With r²SCAN, we obtain for Cu<sub>2</sub>ThSrSi<sub>2</sub> [P-3m1] a formation energy of -0.57 eV per atom. Calculations on C<sub>3</sub>H<sub>5</sub>N<sub>5</sub>O [P2<sub>1</sub>/c] with r²SCAN+rVV10 yield a formation energy of -0.30 eV per atom. With r²SCAN+rVV10, we obtain for KBSe<sub>4</sub> [C2/c] a formation energy of -0.51 eV per atom. Calculations on La2InAl5 [Amm2] with r²SCAN yield a formation energy of -0.48 eV per atom. With r²SCAN, we obtain for Ca2Mn2Ni15 [R-3m] a formation energy of -0.10 eV per atom. Calculations on ZnAuPtMg [F-43m] with r²SCAN yield a formation energy of -0.56 eV per atom. In experiments on Al2CoO4 (cubic, Fd-3m), the formation enthalpy is -1946.8 kJ/mol (298 K). Calculations on Al<sub>2</sub>CoO<sub>4</sub> [P3m1] with r²SCAN+U yield a formation energy of -2.82 eV per atom. With r²SCAN, we obtain for La5Rh2O12 [C2/m] a formation energy of -2.79 eV per atom. Calculations on In<sub>2</sub>AgSr<sub>2</sub> [Amm2] with r²SCAN yield a formation energy of -0.45 eV per atom. Calculations on U<sub>3</sub>Tl<sub>2</sub>Se<sub>6</sub> [C2/m] with r²SCAN+rVV10 yield a formation energy of -1.28 eV per atom. With r²SCAN, we obtain for Zn<sub>3</sub>Sr<sub>3</sub>Si<sub>2</sub> [Cmcm] a formation energy of -0.39 eV per atom. With r²SCAN+rVV10, we obtain for C16H16N2O2S2 [C2/c] a formation energy of -0.12 eV per atom. With r²SCAN+rVV10, we obtain for UCdBa<sub>2</sub>S<sub>6</sub> [C2/m] a formation energy of -1.73 eV per atom. With r²SCAN+rVV10, we obtain for C<sub>13</sub>H<sub>13</sub>N<sub>3</sub>O<sub>4</sub> [Pc] a formation energy of -0.22 eV per atom. With r²SCAN, we obtain for Cr<sub>2</sub>WV [Fm-3m] a formation energy of 0.05 eV per atom. Calculations on TiNiLa<sub>2</sub>O<sub>6</sub> [R-3] with r²SCAN+U yield a formation energy of -3.24 eV per atom. Calculations on Rh<sub>2</sub>La<sub>3</sub>Ge<sub>4</sub> [C2/m] with r²SCAN yield a formation energy of -0.95 eV per atom. As measured, Cr3O4 (phase not stated) has a formation enthalpy of -1417.5 kJ/mol (298 K). Calculations on Cr3O4 [I41/amd] with r²SCAN+U yield a formation energy of -2.18 eV per atom. Calculations on Au<sub>6</sub>TiHf [Pmm2] with r²SCAN yield a formation energy of -0.43 eV per atom. Calculations on MoW<sub>3</sub>Te<sub>4</sub>Se<sub>4</sub> [P3m1] with r²SCAN+rVV10 yield a formation energy of -0.37 eV per atom. With r²SCAN+rVV10, we obtain for CsK2Sn2Br7 [Imm2] a formation energy of -1.40 eV per atom. With r²SCAN, we obtain for GaCu<sub>2</sub>TeS<sub>2</sub> [Cc] a formation energy of -0.44 eV per atom. With r²SCAN+rVV10, we obtain for Nb2TeSe3 [P-6m2] a formation energy of -0.87 eV per atom. With r²SCAN+rVV10, we obtain for AlN<sub>2</sub>H<sub>6</sub>F<sub>3</sub> [C2/m] a formation energy of -1.59 eV per atom.